DFT results

| formula | system | method | remark | core-level C 1s binding energy (from the vacuum level of the adsorbate-free surface, calibrated to one measured line) [eV] |
|---|---|---|---|---|
| dried non-crystalline SiO2 with strained, surface-exposed Si and free OH at an areal density of 1.4 nm⁻² | C atom (bonded to 3 H and C) of intact adsorbed BuPO3H2, θ = 0.69 nm⁻² | PBEsol ΔSCF on r²SCAN+rVV10 geometries | its lab check passed, but had no case like this; one small patch, and a learned potential made the glass; the surface is metastable, as it has a lower form; at best metastable, as a reacted form is lower | 290.81 |